Simulation summary

formula, symmetry, system, method, remark, density of states within about 0.4 eV of the Fermi level [states/eV per atom]
Ag6InSn, "P4/mmm, #123", "Al substitutional on Sn, on 1 of 4 sublattice sites", GGA-PBE, doubtful, 0.296
Ge2SbGaTe5, "P3m1, #156", -, GGA-PBEsol, -, 0.338